Simulation summary

Task: estimate the rev-vdW-DF2 result for the reaction CH3N* → CH3* + N* on Al-terminated NiAl(100).
Answer: C–N distance in the transition state, breaking bond 2.07 Å, magnitude of the imaginary vibrational wavenumber at the saddle point, slab kept rigid 589 cm⁻¹, net charge on the adsorbate at the saddle point (Bader partitioning) -2.04 e and ZPE difference between transition state and initial state -0.15 eV

Task: estimate the B2GP-PLYP-D3(BJ)//ωB97X-D3(BJ) result for the gas-phase dissociation Ti(GeH3)(NMe2)3 → Ti(GeH3)(NMe2)2 + NMe2 (remark: not checked against measurements).
Answer: BDE at 0 K 3.90 eV

Task: estimate the vdW-DF2 result for MoCl5 adsorbate on the clean (111) surface of platinum (molecular adsorbate, areal density 0.94 nm⁻²) (remark: the slab relaxes otherwise than in r2SCAN+rVV10; may include a relaxation of the slab itself).
Answer: length of the shortest adsorbate-to-surface Mo-Pt bond 2.52 Å

Task: estimate the PBEsol on HSE06 geometries result for Y replacing Hf neighboring La replacing Zr (Y_Hf–La_Zr) in HZO (space group #7) (polar orthorhombic polymorph, (001) planes occupied alternately by hafnium and zirconium, defect with net charge -1, electron spin 1/2 and symmetry close to C1) (remark: this charge is never the stable one).
Answer: N↑ − N↓ summed over all Hf atoms 0.00 electrons, N↑ − N↓ summed over all La atoms 0.03 electrons, N↑ − N↓ summed over all O atoms 0.98 electrons, N↑ − N↓ summed over all Y atoms 0.00 electrons and N↑ − N↓ summed over all Zr atoms -0.01 electrons

Q: What does ωB97M-V/SMD//B3LYP-D4 with 12 explicit outer waters and a learned potential's vibrations give for the aqueous conversion of [Fe(C2H7NO)2(H2O)2]²⁺ (octahedral, quintet, ligand bound by 2 alcohol OH and 2 amine N, protonated at coordinated alcohol O ×2) to [Fe(C2H7NO)2(H2O)3]²⁺ (octahedral, quintet, ligand bound by 1 alcohol OH and 2 amine N, protonated at alcohol O and coordinated alcohol O) (balanced by liquid water; ligand, in any protonation state: ethanolamine) (remark: not checked against measurements; unsure by about 10 kJ/mol)?
A: The standard ΔG at 25 °C is 7.0 kJ mol⁻¹.

Task: estimate the DFT (r2SCAN) result for C on Al's site next to La on Al's site in α-Al2O3 (space group R-3c) (charge -1, C1 symmetry).
Answer: mean C–O distance (defect C to 2 O neighbours) 1.355 Å and net spin magnetic moment 0 μB

Task: estimate the rev-vdW-DF2//r2SCAN+rVV10 result for the etch step SOCl2(g) → Cl (on 2 La) + SOCl (on 1 La and 1 O), with the surface's La-O formed (SOCl2 breaking its S-Cl bond) on clean La2O3(0001) (hexagonal polymorph) (1.20 nm² surface cell) (remark: not checked against measurements; a barrierless path may exist; the path starts from an adduct; the saddle covers only a later part of the step).
Answer: energy barrier from the adsorbed reactants to the transition state 0.09 eV and relative TS energy (separated reactants = 0) -0.76 eV

Task: estimate the LAK on r2SCAN geometries result for a Zn atom (bonded to 4 O; 2.54 Å from the defect) at an O vacancy holding two H (charge +2; as one H on metal and a hydroxyl; the missing O was bonded to 2 In and 1 Ga; nearest metals Ga at 1.8 Å, In at 2.3 Å, In at 2.4 Å, Zn at 3.4 Å and Zn at 3.7 Å) in amorphous oxide with a metal composition of In:Ga:Zn = 5:1:6 (remark: such values missed their lab check; a learned potential made the glass).
Answer: ⁶⁷Zn quadrupolar coupling constant C_Q -10.5 MHz